the gas-phase reaction Cr(thd)3 → Cr(thd)2 + thd, thd: 2,2,6,6-tetramethyl-3,5-heptanedionato by ωB97M-V//PBE0-D3(BJ) (remark: not checked against measurements) → bond dissociation enthalpy at 298 K 350.0 kJ/mol, Gibbs energy of reaction at 298 K and 1 bar 277 kJ/mol, Gibbs energy of reaction at 500 K and 1 bar 226 kJ/mol, Gibbs energy of reaction at 700 K and 1 bar 175 kJ/mol
gas-phase reaction TaF3Cl2 → TaF3Cl + Cl by CCSD(T)//PBE0-D3(BJ) → bond dissociation enthalpy at 298 K 402.1 kJ/mol
gas-phase reaction Ti(NMe2)2(OH)2 → Ti(NMe2)2(OH) + OH by PBE0-D3(BJ) (remark: not checked against measurements) → bond dissociation enthalpy at 298 K 453.5 kJ/mol, reaction entropy at 298 K and 1 bar 160 J/(mol K)
gas-phase reaction Ge(nBu)Cl3 → GeCl3 + nBu by CCSD(T)//PBE0-D3(BJ) → bond dissociation enthalpy at 298 K 332.8 kJ/mol
gas-phase reaction IrCp(CO)(CNMe) → IrCp(CNMe) + CO, CNMe: methyl isocyanide by PBE0-D3(BJ) (remark: not checked against measurements; a ground state's spin is unsure) → bond dissociation enthalpy at 298 K 302.6 kJ/mol, reaction entropy at 298 K and 1 bar 180 J/(mol K)
the gas-phase reaction InHI2 → InHI + I by CCSD(T)//PBE0-D3(BJ) (remark: not checked against measurements) → bond dissociation enthalpy at 298 K 272.4 kJ/mol
gas-phase reaction TiCpCl3 → TiCpCl2 + Cl by PBE0-D3(BJ) → bond dissociation enthalpy at 298 K 345.1 kJ/mol, reaction entropy at 298 K and 1 bar 163 J/(mol K)
gas-phase reaction NbCl4(NiPr2) → NbCl4 + NiPr2 by ωB97M-V//PBE0-D3(BJ) (remark: not checked against measurements; unsure, as CCSD(T) disagrees) → bond dissociation enthalpy at 298 K 235.4 kJ/mol, Gibbs energy of reaction at 298 K and 1 bar 174 kJ/mol, Gibbs energy of reaction at 500 K and 1 bar 131 kJ/mol, Gibbs energy of reaction at 700 K and 1 bar 90 kJ/mol
gas-phase reaction ZnEt2(C2H4) → ZnEt2 + C2H4 by CCSD(T)//PBE0-D3(BJ) (remark: not checked against measurements; a ligand is only loosely held) → bond dissociation enthalpy at 298 K 14.0 kJ/mol
gas-phase reaction Ni(CO)3(PH3) → Ni(CO)2(PH3) + CO by ωB97M(2)//PBE0-D3(BJ) (remark: this method missed its lab check) → bond dissociation enthalpy at 298 K 161.5 kJ/mol
the gas-phase reaction AgCl(thf) → AgCl + THF, thf: tetrahydrofuran by r2SCAN-D4//PBE0-D3(BJ) (remark: not checked against measurements) → bond dissociation enthalpy at 298 K 102.6 kJ/mol
gas-phase reaction Ag(dmamp) → Ag + dmamp, dmamp: 1-dimethylamino-2-methyl-2-propoxo by CCSD(T)//PBE0-D3(BJ) (remark: not checked against measurements; the program warned about an electronic state) → bond dissociation enthalpy at 298 K 237.7 kJ/mol